Calculated properties

Within HSE06-D3(BJ)//r2SCAN+rVV10 with a CCSD(T) cluster correction, the etch step (*O)3SiCl + Cl2(g) → (*O)2SiCl2 + *OCl (Cl2 breaking the Si-O back bond) on (101) face of low cristobalite (SiO₂) bearing 4.9 Cl atoms per nm² (in-plane cell area of 1.63 nm²) (remark: not checked against measurements) is found to have a pre-reaction adsorption energy (negative = favorable) of -0.26 eV and a reaction energy from separated reactants to product of 2.34 eV.